tetragonal V2ZnO4 in I4_1/a by derived from Berry phases for the Born charges (r2SCAN+U) → largest principal value of Z*(V) 4.80 e
monoclinic FeAgCl5 in C2/c by HSE06 with spin-orbit coupling where it matters (remark: without spin-orbit coupling) → conduction-band effective mass 0.88 m₀